DFT (r2SCAN) predicts that the point defect Al_As in zinc-blende aluminium arsenide in F4̄3m (in the q = +4 charge state) (remark: such values missed their lab check; one k-point can split like atoms by about 0.3 eV) has an initial-state As 3d core-level shift (CLS) in binding energy vs. pristine bulk, mean over 3 atoms 3.3 Å from the defect centre of 1.82 eV and an initial-state As 3d core-level shift (CLS) in binding energy vs. pristine bulk, mean over 5 atoms 4.2 Å from the defect centre of 1.23 eV.
DFT (r2SCAN) predicts that the C_As–C_As pair in cubic boron monoarsenide in F4̄3m (in the q = 0 charge state) (remark: such values missed their lab check; one k-point can split like atoms by about 0.3 eV) has an initial-state As 3d core-level shift (CLS) in binding energy vs. pristine bulk, mean over 2 atoms 2.7 Å from the defect centre of -0.23 eV, an initial-state As 3d core-level shift (CLS) in binding energy vs. pristine bulk, mean over 2 atoms 4.3 Å from the defect centre of 0.04 eV, an initial-state As 3d core-level shift (CLS) in binding energy vs. pristine bulk, mean over 2 atoms 4.5 Å from the defect centre of -0.22 eV and an initial-state As 3d core-level binding energy shift relative to the pristine crystal for an atom 4.9 Å from the defect center of 0.04 eV.